First-principles data

Compound; Symmetry; Case; Theory; Tensile surface stress averaged over directions [N/m]
L12 TaRh3(100) surface; No. 221; terminated by half a layer of Rh over TaRh; DFT (r2SCAN); 2.1
MgIn3; Pm-3m; (111) surface, ending in MgIn3 over MgIn3; DFT (r2SCAN); 0.9
rock-salt lead sulfide(210) surface; -; terminated by PbS over PbS; r2SCAN+rVV10; 0.1
InTe; Fm-3m; (111) surface, ending in half a plane of In over Te; r2SCAN+rVV10; 0.8
Au1 In1 Sr1(100) surface; No. 62; terminated by Sr over In; DFT (r2SCAN); 0.6
Ga3 Ti2(121) surface; No. 83; terminated by Ga3 Ti2 over Ga3 Ti2; DFT (r2SCAN); 2.0
Cu2 In1 La2(110) surface; No. 127; terminated by half a layer of In over La; DFT (r2SCAN); 0.3
Zr5TaN6; C2/m; (131) surface, ending in Zr5TaN6 over Zr5TaN6; DFT (r2SCAN); 4.4
Mg2AgSn; P4/mmm; (100) surface, ending in half a plane of Mg over AgSn; DFT (r2SCAN); 1.3
In1 Ni2 Tb2(110) surface; No. 65; terminated by half a layer of In over Ni; DFT (r2SCAN); 1.3
Ga5 W2(110) surface; No. 127; terminated by WGa2 over 2 Ga; DFT (r2SCAN); 2.3
Ru4 Si3(100) surface; No. 62; terminated by Ru (out of Ru3Si) over Ru (out of Ru3Si), Si, half a layer of Ru2Si2, Ru2Si (out of Ru3Si), Ru2Si (out of Ru3Si) and Si; DFT (r2SCAN); 2.8